At the r2SCAN meta-GGA level, the (100) surface plane of Ba4O19Re6 [I23, no. 197] shows a specific surface energy of 1.10 J m-2. At the r²SCAN+rVV10 level, Ag2BiCd [Pmm2, no. 25] shows a volume per atom of 21.9 Å3/atom. At the DD-r²SCANH with spin-orbit coupling level, KTlGa2Te3 [C2/m] shows an excess of the smallest direct bandgap over the fundamental bandgap at the DD-r2SCANH level of 0.19 eV. According to HSE06 hybrid DFT, Co2MgO8V2 [C2/m, no. 12] (temperature: 300) has a 4-phonon scattering normalised by total scattering for heat-transporting modes at 300 K (phonon Boltzmann equation, HSE06 hybrid DFT) of 5.4 % and a phonon MFP at 50% of cumulative κL at 300 K from the HSE06 Boltzmann transport equation of 25.0 nm. At the r²SCAN+rVV10 level, S4Sn3Sr [R3, no. 146] shows a calculated Eg^dir of 1.49 eV. At the HSE06 hybrid DFT level, AgVS2 [P63/mmc] shows a calculated band gap of 0.20 eV. At the r²SCAN+rVV10 level, the (100) surface plane of FeSSe [Pbca, no. 61] (ISPIN = 1) shows a specific surface energy of 1.18 J m-2. According to r2SCAN meta-GGA, D03 TaW3 has a heat of formation of -0.09 eV atom⁻¹.